First-principles data

o-HfO$_2$ [Pca2$_1$, #29], fluorine replacing oxygen complexed with nitrogen replacing oxygen (FO–NO), charge +1, spin 1/2, on the O site with 3 Hf at a mean 2.10 Å and the O site with 3 Hf at a mean 2.10 Å, about C1 symmetry, nucleus: Hf with 6 O at 2.03 to 2.28 Å and 1 N at 2.20 Å, 2.2 Å from the atom with the most spin by PBEsol on HSE06 geometries (remark: the electron may be partly the host's own) → spin-up minus spin-down electron count in the atom's Voronoi cell -0.004 electrons